Compound; Symmetry; Theory; Remark; Result
CaRh; Cmcm, #63; r2SCAN meta-GGA; the magnetic order is undecided; "largest atomic magnetic moment 0.29 Bohr magnetons; saturation magnetization 0.00 T; magnitude of the spin polarization at the Fermi level 0.00 %; ferromagnetic stabilization energy relative to the lowest competing magnetic order -4 meV per magnetic atom"
Sr2EuCu3O7; Pmmm, #47; r2SCAN meta-GGA; -; "largest atomic magnetic moment 6.02 Bohr magnetons; saturation magnetization 0.00 T; magnitude of the spin polarization at the Fermi level 0.00 %; ferromagnetic stabilization energy relative to the lowest competing magnetic order -37 meV per magnetic atom"
Zr6Fe16Si7; I4/mmm, #139; r2SCAN meta-GGA; -; "largest atomic magnetic moment 2.49 Bohr magnetons; saturation magnetization 0.00 T; magnitude of the spin polarization at the Fermi level 0.00 %; ferromagnetic stabilization energy relative to the lowest competing magnetic order -22 meV per magnetic atom"
manganese orthotellurate (Mn3TeO6); R-3, #148; r2SCAN meta-GGA; -; "largest atomic magnetic moment 4.12 Bohr magnetons; saturation magnetization 0.00 T; ferromagnetic stabilization energy relative to the lowest competing magnetic order -29 meV per magnetic atom"
BaW2O6; Pmma, #51; HSE06 hybrid DFT; the magnetic order is undecided; "largest atomic magnetic moment 0.27 Bohr magnetons; saturation magnetization 0.00 T; ferromagnetic stabilization energy relative to the lowest competing magnetic order -19 meV per magnetic atom"
YbNi4Cd; F-43m; r2SCAN meta-GGA; the magnetic order is undecided; "largest atomic magnetic moment 0.36 Bohr magnetons; saturation magnetization 0.20 T; magnitude of the spin polarization at the Fermi level 79 %"
Zr2FeNi6; C2/m, #12; r2SCAN meta-GGA; the magnetic order is undecided; "largest atomic magnetic moment 2.75 Bohr magnetons; saturation magnetization 0.40 T; magnitude of the spin polarization at the Fermi level 28 %; ferromagnetic stabilization energy relative to the lowest competing magnetic order 1 meV per magnetic atom"
Y2Fe2Ni15; R-3m, #166; r2SCAN meta-GGA; -; "largest atomic magnetic moment 2.99 Bohr magnetons; saturation magnetization 0.66 T; magnitude of the spin polarization at the Fermi level 68 %; ferromagnetic stabilization energy relative to the lowest competing magnetic order 18 meV per magnetic atom"
Ba2U2O7; Imma, #74; r2SCAN+U; the magnetic order is undecided; "largest atomic magnetic moment 0.90 Bohr magnetons; saturation magnetization 0.00 T; ferromagnetic stabilization energy relative to the lowest competing magnetic order -3 meV per magnetic atom"
Cu2MnTe3; P21/m, #11; r2SCAN meta-GGA; -; "largest atomic magnetic moment 3.90 Bohr magnetons; saturation magnetization 0.28 T; magnitude of the spin polarization at the Fermi level 54 %; ferromagnetic stabilization energy relative to the lowest competing magnetic order 17 meV per magnetic atom"
LiYbPb; P-6m2, #187; r2SCAN meta-GGA; -; "largest atomic magnetic moment 0.22 Bohr magnetons; saturation magnetization 0.00 T; magnitude of the spin polarization at the Fermi level 0.00 %; ferromagnetic stabilization energy relative to the lowest competing magnetic order -6 meV per magnetic atom"
V2Si2O7; Fd-3m, #227; r2SCAN meta-GGA; the magnetic order is undecided; "largest atomic magnetic moment 1.57 Bohr magnetons; saturation magnetization 0.49 T; ferromagnetic stabilization energy relative to the lowest competing magnetic order 0.0 meV per magnetic atom"